r2SCAN meta-GGA predicts that orthorhombic GeSiTa₂Zr₂ [Imma] (-1% biaxial strain in the (001) plane) has a maximum first-shell Zr–neighbour separation r_max of 2.830 Å and an out-of-plane strain normal to (001) of 0.471 %.
r²SCAN+rVV10+SOC predicts that tetragonal Sn₂TaV [I4mm] (at 1 GPa) has a mean density of states in a window of roughly ±0.2 eV centred on E_F of 0.778 states/eV per atom and an average Fermi velocity of 3.120 10⁵ m/s.
OFR2 gives tetragonal ReV₇ [I4/mmm] a mean density of states in a window of roughly ±0.2 eV centred on E_F of 1.385 states/eV per atom.
rev-vdW-DF2 predicts that orthorhombic CuLa₂Zn [Pmm2] has a mean density of states in a window of roughly ±0.2 eV centred on E_F of 0.771 states/eV per atom and an average Fermi velocity of 3.633 10⁵ m/s.
PET-OMAD-S (machine-learned potential) predicts that trigonal Al₂C₄Nb₅Ti [P3m1] has an elastic stiffness constant C44 of 134.2 GPa, a VRH Poisson's ratio of 0.235, a longitudinal sound speed in the polycrystalline material of 7.079 km/s, a transverse elastic wave velocity in the polycrystal of 4.167 km/s and a Debye temperature Θ_D from the average sound velocity of 582.3 K.
MACE-MPA-0 (machine-learned potential) predicts that CrB-type nickel monoboride (+1.5% shear strain between [010] and [100]) has a lowest zone-center optical phonon frequency (negative if imaginary) of 195.6 cm^-1.
DFT (PBEsol) gives orthorhombic H₈MgSrZn₂ [Cmmm] a max. Γ phonon freq. (computed cell) of 1665 cm^-1.
EAM (force field) gives orthorhombic Ag₈CuNi [Cmmm] (+3% biaxial strain in the (001) plane) (remark: without LO-TO splitting) a highest optical phonon frequency at Γ of 192 cm^-1.
optB86b-vdW gives trigonal CdLiNaO₂ [P3m1] a V/N of 12.6 Å³/atom.
DFT (PBEsol) gives SmRh3B [Pm-3m] a mean density of states in a window of roughly ±0.4 eV centred on E_F of 1.932 states/eV per atom, a spin polarisation near the Fermi level of 72.91 % and a maximum site-projected spin moment of 5.161 μB.
DD-RSH-CAM predicts that rhombohedral CsI₆Rb₂Y [R3] has a theoretical direct band gap of 6.448 eV.
PET-MAD-S 1.6+D3(BJ) (machine-learned potential) predicts that In3GaN2As2 [Cm] (+0.5% biaxial strain in the (010) plane) has a strain energy of 0.570 meV/atom and an average of the two in-plane principal stresses (tension taken as positive) of 0.890 GPa.
r2SCAN meta-GGA gives rhombohedral Al₅W [R32] a V/N of 15.1 Å³/atom.
DFT (PBEsol) predicts that Zr6RhNi [Pm-3] has a mean density of states in a window of roughly ±0.2 eV centred on E_F of 1.197 states/eV per atom, an elastic stiffness constant C11 of 184.2 GPa, an elastic stiffness constant C12 of 95.81 GPa and an elastic stiffness constant C44 of -3.64 GPa.
MACE-MPA-0 (machine-learned potential) predicts that Cu3Ir4Ge2 [P-3m1] (remark: without LO-TO splitting) has a highest optical phonon frequency at Γ of 215 cm^-1.
PET-OMat-S (machine-learned potential) gives MoSiGe [P3212] a lowest zone-center optical phonon frequency (negative if imaginary) of 141.9 cm^-1.